Within r2SCAN+rVV10, a T-phase (P42/nmc) ZrO2 (112) film with 8 layers of metal ions and vacuum on both sides (orientation given for a 3.6 × 3.6 × 5.2 Å bulk cell, uncapped film at its equilibrium in-plane lattice constants, areas referred to the as-cut film) (remark: not checked against measurements; the film left that phase as it relaxed, and what it became depends on the search) is found to have an effective coordination number in cation layer 1 (counted from the surface, mean of both faces) of 5.1. The yttrium–aluminum complex (Y_Hf–Al_Hf) in o-hafnia (space group Pca2_1, orthorhombic) (charge -1, spin 1/2, about C1 symmetry, nucleus: Al with 6 O at 1.90 to 2.04 Å, part of the defect, 1.9 Å from the atom with the most spin) was studied in hybrid DFT (HSE06) (remark: this charge is never the stable one; the electron may be partly the host's own), where its quadrupole coupling eQVzz/h of ²⁷Al equals -4.63 MHz, its field-gradient asymmetry η equals 0.59, its net spin on the atom (in its Voronoi cell) equals -0.010 electrons, its net s spin on the atom (in its PAW sphere) equals -0.003 electrons, its net p spin on the atom (in its PAW sphere) equals -0.005 electrons and its net d spin on the atom (in its PAW sphere) equals -0.001 electrons. Within LAK on r2SCAN geometries, an O atom (bonded to 2 In and 1 Ga; 3.18 Å from the defect) at interstitial H (charge +1; as a hydroxyl; nearest metals Ga at 2.4 Å, Ga at 2.5 Å, In at 2.6 Å, Ga at 2.9 Å and In at 3.3 Å) in amorphous indium-gallium oxide (1:2 In:Ga) (remark: such values missed their lab check; a learned potential made the glass; includes a lasting rearrangement of the glass) is found to have a quadrupole coupling C_Q of ¹⁷O of 5.28 MHz. Within hybrid DFT (HSE06), an O vacancy near the interface of amorphous La2O3 on amorphous HfO2 (4.1 Å into the amorphous HfO2 from interface 2, at a site bonded to 3 Hf) (remark: one site in one model; a nearby site is lower; a lower state of another sort isn't counted; a lower structure may be missing; this method missed its lab check; includes rebonding) is found to have a vertical level above valence band of amorphous La2O3 (charge +2 to +1) of 4.08 eV, a relaxation energy after the vertical transition (charge +2 to +1) of 1.22 eV, a vertical level above valence band of amorphous La2O3 (charge +1 to +2) of 1.59 eV, a relaxation energy after the vertical transition (charge +1 to +2) of 1.27 eV and a mass-weighted displacement ΔQ between the charge states (+2/+1) of 5.8 amu^½ Å. A neutral P atom on N's site in 2×2 Al adatom structure of clean AlN(000-1) (1.00 nm² supercell) was studied in r2SCAN+rVV10, where its Bader charge of the P atom (in the top atomic layer (a site that bears an adatom)) equals -2.27 e, its Bader charge of the P atom (in the top atomic layer (a threefold site)) equals -2.23 e, its Bader charge of the P atom (in the third atomic layer) equals -2.30 e and its Bader charge of the P atom (in the fifth atomic layer) equals -2.36 e. Within dielectric-dependent r2SCAN hybrid on r2SCAN geometries, Na_i at the core of the undissociated screw dislocation in silicon (Si) (space group Fd-3m, cubic) (Burgers vector 1/2⟨110⟩, line along ⟨110⟩, core structure: glide set, reconstructed with a double period, one defect per 15.4 Å of line) (remark: the same calculation in r2SCAN missed its lab check; the clean core has a lower form, which was corrected for) is found to have a binding energy to the dislocation (positive if they attract, charge +1) of 1.37 eV. Within r2SCAN+rVV10, the reaction Zn-O + HCl → Zn-Cl + H-O of one molecule with one Zn-O bond in Zn2SiO4 with an amorphous structure (single Zn–O bond (1.92 Å) chosen for low TS and product energies, attacked Zn with 4 O neighbours, leaving O with 1 Si and 2 Zn neighbours at angles of 94° and 153° to the bond) (remark: this method missed its lab check on reaction energies; a learned potential made the glass; other bonds change too; the search is unsure in glasses with a metal; the molecule splits at another bond first; the attacked bond doesn't fully break; counted from a lower form of the glass) is found to have a reaction energy (from the free gas and the empty glass, negative if favourable) of -2.20 eV. Within PBEsol on rescaled r2SCAN geometries, a free-standing 0.47 nm diameter [2-1-10] nanowire of Pd2Si (space group P-62m) (8 atoms per repeat, as Pd5Si3, 300 K, current along the wire) (remark: not checked against measurements; partly reconstructed from the ideal cut; functionals differ widely on its moments; another spin state competes) is found to have a ballistic conductance of 2.02 G₀, a ballistic conductance per cross-sectional area of 0.909 ×10¹⁵ S/m², a ratio to the bulk's ballistic conductance per area of 2.58 and a ratio to the bulk's conductivity (at the same constant relaxation time) of 2.00. Within DFT (r2SCAN), an O atom (bonded to 3 In; 3.25 Å from the defect) at interstitial H (charge +1; as a hydroxyl; nearest metals In at 2.6 Å, In at 2.8 Å, In at 2.9 Å, In at 2.9 Å and In at 3.1 Å) in amorphous In-Zn oxide (In:Zn = 5:1) (remark: such values missed their lab check; a learned potential made the glass) is found to have a quadrupole coupling C_Q of ¹⁷O of 3.81 MHz and a field-gradient asymmetry η of 0.38. Within LAK on r2SCAN geometries, an O atom (bonded to 1 In, 2 Ga and 1 Zn; 3.18 Å from the defect) at interstitial H (charge -1; as a hydroxyl; nearest metals Zn at 2.5 Å, Zn at 2.5 Å, In at 2.7 Å, Ga at 2.7 Å and Zn at 3.2 Å) in amorphous In-Ga-Zn-O (In:Ga:Zn = 2:1:3) (remark: such values missed their lab check; a learned potential made the glass; it may ionize in a larger cell; metals trap two of the electrons, and in HSE06 such forms are almost never as stable as charge +1) is found to have a quadrupole coupling C_Q of ¹⁷O of -1.30 MHz. Within LAK with a full core hole on r2SCAN geometries, an O atom (neighbours Ga at 1.83 Å (which has 4 O), Ga at 1.88 Å (5 O), Ga at 2.03 Å (5 O)) in amorphous Ga2O3 (defect-free, quenched sample 5, 1 eV broadening, energy scale calibrated to ZnO's measured peak) (remark: not checked against measurements; a learned potential made the glass) is found to have a peak cross-section of the O K-edge absorption (1st of 3 peaks) of 0.97 Mb, a peak cross-section of the O K-edge absorption (2nd of 3 peaks) of 0.80 Mb and a peak cross-section of the O K-edge absorption (3rd of 3 peaks) of 0.44 Mb. Within rev-vdW-DF2, Al(C2H5)2(EtCp) adsorbed on Al/Ru-terminated RuAl(110) (remark: this method missed its lab check; an adsorbate's ring lies on the surface, and has nearly left its metal) is found to have an adsorption energy (negative if bound) of -3.30 eV and a formation energy (against Al(s), CH4(g) and H2(g)) of 6.42 eV.